First-principles data

Formula  Symmetry  Case  Method  Remark  Result
TiRb<sub>2</sub>F<sub>4</sub>Cl<sub>2</sub>  C2/m  -  TM  doubtful  hole mass (harmonic mean over directions) 3.513 m_e
W<sub>3</sub>HfTa  I4mm  -  rMS-RPBEl  doubtful: it includes the strain energy of another functional's geometry  energy of formation -0.01 eV/atom
Zr2TiAu  P4/mmm  +1.6% biaxial strain in the (100) plane, other dimensions held  r2SCAN  -  density of states within about 0.2 eV of the Fermi level 0.874 states/eV per atom; mean Fermi velocity 2.494 10⁵ m/s; energy relative to the unstrained cell 8.354 meV/atom; mean in-plane stress, positive in tension 4.127 GPa
Ni<sub>4</sub>MnEr  F-43m  -  PET-OMat-S (machine-learned potential)  -  energy of formation -0.31 eV/atom